First-principles data

zinc-blende SiGe (F-43m), Se on Si's site, an ordered alloy, charge +1, spin 1/2, about Td symmetry, nucleus: Ge with 3 Si at 2.38 to 2.39 Å and 1 Se at 2.60 Å, with the most spin, mean of 4 alike
functional: r²SCAN on HSE06 geometries
remark: the isotropic part lacks core polarization
⁷³Ge Fermi contact hyperfine interaction: -13.7 MHz
⁷³Ge dipolar hyperfine constant T (A∥ = a_iso + 2T): -6.53 MHz

rutile germania (P4₂/mnm, no. 136), point defect Os_Ge, charge 0, spin 1, about D2h symmetry, nucleus: Ge with 6 O at 1.86 to 1.93 Å, 2.93 Å from the atom with the most spin, mean of 2 alike
functional: PBEsol on HSE06 geometries
remark: the isotropic part lacks core polarization
⁷³Ge Fermi contact hyperfine interaction: 6.24 MHz
⁷³Ge dipolar hyperfine constant T (A∥ = a_iso + 2T): 0.09 MHz

cubic yttria, Ge_Y-Hᵢ associate, charge +1, spin 1/2, on the Y site with 6 O at a mean 2.28 Å, about C1 symmetry, nucleus: Ge with 3 O at 1.81 to 1.85 Å, part of the defect and with the most spin
functional: PBEsol on HSE06 geometries
remark: this charge is never the stable one; the isotropic part lacks core polarization
⁷³Ge Fermi contact hyperfine interaction: -562 MHz
⁷³Ge dipolar hyperfine constant T (A∥ = a_iso + 2T): -14.8 MHz

w-aluminum nitride, Ge_Al-Si_Al associate, charge -1, spin 1/2, about Cs symmetry, nucleus: Ge with 2 N at 2.03 Å, part of the defect and with the most spin
functional: hybrid DFT (HSE06)
remark: this charge is never the stable one; the isotropic part lacks core polarization
⁷³Ge Fermi contact hyperfine interaction: 33.6 MHz
⁷³Ge dipolar hyperfine constant T (A∥ = a_iso + 2T): -27.9 MHz

alpha-aluminum oxide, Ge_Al-Si_Al associate, charge -1, spin 1/2, about C3 symmetry, nucleus: Ge with 3 O at 2.04 Å, part of the defect and with the most spin
functional: PBEsol on HSE06 geometries
remark: this charge is never the stable one; the isotropic part lacks core polarization
⁷³Ge Fermi contact hyperfine interaction: 3.14 MHz
⁷³Ge dipolar hyperfine constant T (A∥ = a_iso + 2T): -41.8 MHz

diamond-cubic Ge (Fd-3m), B on Ge's site next to S on Ge's site, at the measured lattice, charge 0, spin 1/2, about Cs symmetry, nucleus: Ge with 4 Ge at 2.45 Å, 6.12 Å from the atom with the most spin, mean of 2 alike
functional: r²SCAN on HSE06 geometries
remark: the isotropic part lacks core polarization
⁷³Ge Fermi contact hyperfine interaction: -12.5 MHz
⁷³Ge dipolar hyperfine constant T (A∥ = a_iso + 2T): -1.12 MHz